Simulation summary

Task: estimate the DFT-r2SCAN result for the (110) surface of Ta3Al2C in P4132.
Answer: work function 4.2 eV

Q: What does DFT-r2SCAN give for Al4Ir3Ni4Si4 in P-43m?
A: The volume is 13 Å³ per atom.